Simulation summary

According to r²SCAN+rVV10, the reaction [C4H9S]* + HfCl4 → Cl* + [C4H9S]HfCl3 at a full inhibitor layer of butanethiol (bound by BuSH + NH2* → C4H9S* + NH3; 3.8 per nm²) on aminated (001) facet of monoclinic HfO2 with bridge sites occupied by NH2 at 3.8 groups/nm² and OH at 3.8 groups/nm² (cell footprint 1.06 nm²) (remark: not checked against measurements; in the adsorbed product the ligand only bridges to the surface; the slab has a lower form) has a ΔE_r for forming the adsorbed products from the non-interacting reactants of 0.21 eV.
At the transition-state theory on rev-vdW-DF2//r²SCAN+rVV10 level, the reaction Ru(tmm)(CO)3 → Ru(tmm)(CO)2* + CO (Ru(tmm)(CO)3 = tricarbonyl(trimethylenemethane)ruthenium) at a full inhibitor layer of phenylphosphonic acid (bound by PhPO3H2 + OH* → PC6H6O3* + H2O; 3.4 per nm²) on amorphous SiO2 with 4.1×10¹⁴ OH/cm² (cell footprint 1.45 nm², gas pressure set to 10 Pa) (remark: not checked against measurements; from a constrained structure, not a true saddle; one patch of a glass that a learned potential made; the final products' energy is unknown; the slab has a lower form; with estimated vibrations) shows a log10 of the net rate per site in s⁻¹ at 150 °C, ignoring competing reactions of -74.5, a log10 of the net rate per site in s⁻¹ at 250 °C, ignoring competing reactions of -60.6 and a log10 of the net rate per site in s⁻¹ at 350 °C, ignoring competing reactions of -51.1.
At the transition-state theory on optB88-vdW//r²SCAN+rVV10 level, the reaction Hf(NEtMe)4 → C12H31HfN4* + H* (by C-H scission; Hf(NEtMe)4 = tetrakis(ethylmethylamido)hafnium) on bare NiSi(010) surface, indexed in Pnma with b as the shortest axis (cell footprint 2.26 nm², gas pressure set to 10 Pa) (remark: r2SCAN+rVV10 missed its lab check on sticking probabilities; the slab has a lower form; with estimated vibrations) shows an Arrhenius activation energy of the reaction from the adsorbed state at 250 °C of 1.06 eV, a log10[k(250 °C)/s⁻¹] for the adsorbed precursor state reacting of 3.0, a log10 of the rate constant of the reverse reaction in s⁻¹ at 250 °C of 9.0 and a log10 of the reaction probability at 250 °C of -0.1.
According to transition-state theory on r²SCAN+rVV10, the reaction [C4H10O3Si]H* + Hf(NMe2)4 → [C4H10O3Si]Hf(NMe2)3* + HNMe2 (Hf(NMe2)4 = tetrakis(dimethylamido)hafnium) at a full inhibitor layer of butyltrihydroxysilane (bound by Si(nBu)(OH)3 → SiC4H11O3* + ½ H2; 5.4 per nm²), less one molecule per cell, on bare tungsten(110) (cell footprint 1.48 nm², gas pressure set to 10 Pa) (remark: not checked against measurements; the reference layer relaxed to a lower form; with estimated vibrations) has an Arrhenius activation energy of the reaction from the adsorbed state at 250 °C of 1.07 eV, a log₁₀ of the Arrhenius prefactor for the surface reaction starting from the adsorbed state, in s⁻¹, at 250 °C of 8.5, a log10[k(250 °C)/s⁻¹] for the adsorbed precursor state reacting of -1.8, a log10 of the rate constant of the reverse reaction in s⁻¹ at 250 °C of 6.5 and a log10 of the reaction probability at 250 °C of -16.0.
At the optB88-vdW//r²SCAN+rVV10 level, the reaction [C4H9S]* + AlH3(NMe3) → H* + [C4H9S]AlH2(NMe3) (AlH3(NMe3) = trihydrido(trimethylamine)aluminium) at a full inhibitor layer of butanethiol (bound by BuSH → C4H9S* + ½ H2; 5.6 per nm²) on bare TiN(100) (1.78 nm² cell) (remark: not checked against measurements; a higher saddle may lie on the way; from a constrained structure, not a true saddle; the reference layer relaxed to a lower form; the top is only an upper limit; the top may be a constrained point on the way into the layer) shows a transition-state energy relative to the separated reactants of 1.69 eV.
According to transition-state theory on optB88-vdW//r²SCAN+rVV10, the reaction Hf(NMe2)4 → C8H23HfN4* + H* (by C-H scission; Hf(NMe2)4 = tetrakis(dimethylamido)hafnium) at a full inhibitor layer of aniline (bound by aniline → C6H6N* + ½ H2; 3.9 per nm²), less one molecule per cell, on bare copper(100) (cell footprint 1.01 nm², gas pressure set to 10 Pa) (remark: not checked against measurements; a product has no bond to the surface, and might desorb; assumes that the H is carried off; from a constrained structure, not a true saddle; the inhibitors move aside, over an unknown barrier; with estimated vibrations) has a log10 of the net rate per site in s⁻¹ at 150 °C, ignoring competing reactions of -6.0, a log10 of the net rate per site in s⁻¹ at 250 °C, ignoring competing reactions of -5.8 and a log10 of the net rate per site in s⁻¹ at 350 °C, ignoring competing reactions of -5.7.
At the RPBE//r²SCAN+rVV10 level, the reaction C8H20NSi* + H2 → SiMe2(nBu)(NMe2) + H* at a full inhibitor layer of butyl(dimethylamino)dimethylsilane (bound by SiMe2(nBu)(NMe2) → SiC8H20N* + ½ H2; 2.0 per nm²) on bare molybdenum(110) (cell footprint 1.54 nm²) (remark: r2SCAN+rVV10 missed its lab check on layers' densities and losses; a barrierless path may exist; a higher saddle may lie on the way) shows a transition-state energy relative to the separated reactants of 0.25 eV and a largest on-path barrier, referenced to a local minimum along the path of 1.25 eV.
According to transition-state theory on r²SCAN+rVV10, the reaction [C6H5O3P]H* + Ru(EtCp)2 → [C6H5O3P]Ru(EtCp)* + EtCpH (Ru(EtCp)2 = bis(ethylcyclopentadienyl)ruthenium) at a full inhibitor layer of phenylphosphonic acid (bound by PhPO3H2 → PC6H6O3* + ½ H2; 1.9 per nm²) on bare ruthenium(0001) (cell footprint 1.57 nm², gas pressure set to 10 Pa) (remark: not checked against measurements; from a constrained structure, not a true saddle; with estimated vibrations) has an Arrhenius activation energy of the reaction from the adsorbed state at 250 °C of 0.88 eV, a log₁₀ of the Arrhenius prefactor for the surface reaction starting from the adsorbed state, in s⁻¹, at 250 °C of 12.8, a log10[k(250 °C)/s⁻¹] for the adsorbed precursor state reacting of 4.3, a log10 of the rate constant of the reverse reaction in s⁻¹ at 250 °C of 8.3 and a log10 of the forward rate per site in s⁻¹ at 250 °C, ignoring the reverse reaction of 1.2.
At the transition-state theory on r²SCAN+rVV10 level, the reaction Mo(NtBu)2(NMe2)* + H2 → MoH(NtBu)(NHtBu)(NMe2)* on β-Si3N4(0001) with 6.0 OH and 6.0 NH per nm², carrying the product of O-H* + Mo(NtBu)2(NMe2)2 → O-Mo(NtBu)2(NMe2)* + HNMe2 (cell footprint 1.50 nm², gas pressure set to 10 Pa) (remark: not checked against measurements; a lower path may exist; the precursor's own reaction is doubtful; the product can fall back, so it assumes a further step that takes 1 s; the slab has a lower form; with estimated vibrations) shows a log10 of the net rate per site in s⁻¹ at 150 °C, ignoring competing reactions of -14.8, a log10 of the net rate per site in s⁻¹ at 250 °C, ignoring competing reactions of -12.7, a log10 of the net rate per site in s⁻¹ at 350 °C, ignoring competing reactions of -12.5 and a log10 of the net rate per site in s⁻¹ at 450 °C, ignoring competing reactions of -12.4.
According to optB88-vdW//r²SCAN+rVV10, the reaction Mo(NtBu)2(NMe2)2 → Mo(NtBu)(NMe2)2* + NtBu* (Mo(NtBu)2(NMe2)2 = bis(tert-butylimido)bis(dimethylamido)molybdenum) on bare cobalt(0001) (cell footprint 1.47 nm²) (remark: r2SCAN+rVV10 missed its lab check on barriers; a higher saddle may lie on the way) has a transition-state energy relative to the adsorbed state of 0.13 eV and a transition-state energy relative to the separated reactants of -2.20 eV.
At the HSE06-D3(BJ)//r²SCAN+rVV10 level, the reaction Si-H* + RuCp2 → Si-Ru(C5H5)* + CpH (with further changes of bonds; RuCp2 = bis(cyclopentadienyl)ruthenium) on OH/H-terminated Si(100)-(2×1) (one of each per dimer, all OH on the same side of the dimer row) (cell footprint 1.18 nm²) (remark: r2SCAN+rVV10 missed its lab check on barriers) shows a transition-state energy relative to the adsorbed state of 2.51 eV and a transition-state energy relative to the separated reactants of 1.63 eV.